Computed values

Compound; Space group; Functional; Modulus of rigidity [GPa]; Modulus of elasticity [GPa]
Ta19Nb4Pb2; P4/mmm; r²SCAN; 50; 136
TlRh2O4; R-3m; r²SCAN; 30; 81
ordered ZrSe1.5S1.5; P2_1/m; r²SCAN; 18; 45
Zr4ON3; Pm-3m; r²SCAN; 137; 348
Ba3Mo2O7; I4/mmm; r²SCAN; 67; 172
Hf5Re3Hg3; P4/nmm; r²SCAN; 59; 155
La2MgTe3Se; Pnma; r²SCAN; 13; 35
Bi4RuNb11O36; P-1; r²SCAN; 74; 179
K2Ag3Cd; P6_3/mmc; r2SCAN+rVV10; 12; 33
Sr3LaAsSe3; I-43m; r2SCAN+rVV10; 33; 82
Mg9MnO10; Cmmm; r²SCAN; 123; 296
NdAgOS; P4/nmm; r²SCAN; 38; 100
Ba2ScWO5N; I4mm; r²SCAN; 86; 213
YMg15; P3m1; r²SCAN; 20; 52
PbZn2O4; P4_122; r2SCAN+U; 53; 142
NaLiSnWN4; I-4; r2SCAN+rVV10; 44; 113